- Si2Cl6 adsorbed on Si-terminated TaSi2(10-12) precovered with 7.9 Cl per nm², 1.53 nm² cell: rev-vdW-DF2 (remark: the surface itself rearranges; the layer rearranges into a lower form than its reference; an adsorbed state may be short-lived; may include a further rebuilding of the surface) intra-adsorbate Cl–Si bond length 2.05 angstrom, r(Si–Si) within the adsorbate 2.34 angstrom
- SiCl4 adsorbed on Si-terminated tetragonal WSi2(112) precovered with 4.0 N(CH3)2 per nm², 1.24 nm² cell: rev-vdW-DF2 intra-adsorbate Cl–Si bond length 2.04 angstrom
- Si$_2$Cl$_6$* on Ni/Si-terminated NiSi(111) precovered with 5.2 Cl*/nm², 1.16 nm² cell: rev-vdW-DF2 intra-adsorbate Cl–Si bond length 2.05 angstrom, r(Si–Si) within the adsorbate 2.34 angstrom